nordenskiöldine (CaSn(BO3)2), (10-14) slab
functional: r2SCAN
surface energy per unit area: 0.95 J/m²

VMo2 (space group P-3m1), (10-11) slab
functional: r2SCAN
surface energy per unit area: 3.39 J/m²

Co3Ru (space group P-6m2), (10-10) slab
functional: r2SCAN
surface energy per unit area: 2.26 J/m²

BaAgSb (space group P63/mmc), (10-13) slab
functional: r2SCAN
remark: perhaps lowered by a distortion
surface energy per unit area: 0.67 J/m²

LuTa7O19 (space group P-6c2), (10-12) slab
functional: r2SCAN
surface energy per unit area: 1.25 J/m²

YMg5Al9C10 (space group Cm), (51-2) surface
functional: r2SCAN
remark: may be polar
surface energy per unit area: 1.82 J/m²

CoNi2Si6 (space group Immm), (010) surface, no spin
functional: r2SCAN
surface energy per unit area: 1.53 J/m²

Y2Mn3Fe (space group R-3m), (01-12) surface
functional: r2SCAN
surface energy per unit area: 1.40 J/m²

Y3Ta3OsIr4PtSb6 (space group Pmm2), (100) slab
functional: r2SCAN
surface energy per unit area: 1.69 J/m²

Cu2BeSnTe4 (space group I-4), (121) slab
functional: r2SCAN+rVV10
remark: may be polar
surface energy per unit area: 0.58 J/m²

Cs2DyAg3Te4 (space group Pnma), (100) slab
functional: r2SCAN+rVV10
surface energy per unit area: 0.41 J/m²

Sc3Os3Ge2Si (space group P-62m), (20-21) slab
functional: r2SCAN
surface energy per unit area: 2.26 J/m²

Ti5Sb3 (space group P63/mcm), (10-12) slab
functional: r2SCAN
surface energy per unit area: 1.01 J/m²

ordered PbZr0.5Ti0.5O3 (space group I4mm), (100) slab
functional: r2SCAN
surface energy per unit area: 0.99 J/m²

Ba3MgTe2S3 (space group P-62m), (10-10) slab
functional: r2SCAN+rVV10
surface energy per unit area: 0.39 J/m²

ordered ZnSnAs1.5P0.5 (space group C2), (310) slab
functional: r2SCAN+rVV10
surface energy per unit area: 0.91 J/m²

Li8NiPd3Si4 (space group P-43m), (111) slab, no spin
functional: r2SCAN
surface energy per unit area: 0.78 J/m²

CaFe2As2 (space group I4/mmm), (105) slab
functional: r2SCAN
surface energy per unit area: 0.69 J/m²

Tb4FeCr3O12 (space group P21/c), (001) slab
functional: r2SCAN+rVV10
surface energy per unit area: 1.92 J/m²

Tc8RhGe (space group Amm2), (031) slab
functional: r2SCAN
surface energy per unit area: 2.49 J/m²

SiO2 (space group Cc), (110) surface
functional: PBEsol
surface energy per unit area: 1.22 J/m²
lab value: SiO2 (amorphous): mean surface energy = 0.27 J/m² (surface enthalpy)

Na4Li3Se (space group P4/nmm), (105) slab
functional: r2SCAN
remark: perhaps lowered by a distortion
surface energy per unit area: 0.25 J/m²

ordered Mg0.5Cd0.5Sb (space group P212121), (010) slab
functional: r2SCAN
surface energy per unit area: 0.43 J/m²

MgRhIn (space group P-62m), (10-11) slab
functional: r2SCAN
surface energy per unit area: 1.04 J/m²